{"compound": "abstraction Al(CH3)2Cl(g) + CH3(g) → Al(CH3)2(g) + CH3Cl(g)", "method": "ωB97X-D3(BJ)", "charge on Al in the first product from Hirshfeld population analysis [e]": 0.37, "length of the new carbon–chlorine bond in the second reaction product [Å]": 1.77, "C–Cl Mayer bond order in the second product (new bond)": 0.97, "Hirshfeld charge of the carbon atom in the second product [e]": -0.08}